When the (10-12) surface of PrCuSn (P63mc) is calculated with RPBE, the adsorption energy of H by RPBE is -0.78 eV, the adsorption energy of S by RPBE is -2.59 eV and the adsorption energy of H less that of S by RPBE is 1.81 eV. We ran RPBE on the (010) surface of NbRu6Ga5 (Cmmm) and found that its adsorption energy of H by RPBE is -0.35 eV, its adsorption energy of S by RPBE is -1.474 eV and its adsorption energy of H less that of S by RPBE is 1.12 eV. When the (001) surface of Sr-Cu-Sn compound SrCu$_9$Sn$_4$ (I4/mcm) is calculated with RPBE, the adsorption energy of H by RPBE is -0.08 eV. We ran RPBE on the (221) surface of Mn-Co-Ru compound Mn$_6$CoRu (Cmmm) and found that its adsorption energy of H by RPBE is -0.64 eV, its adsorption energy of OH by RPBE is -0.85 eV and its adsorption energy of H less that of OH by RPBE is 0.21 eV.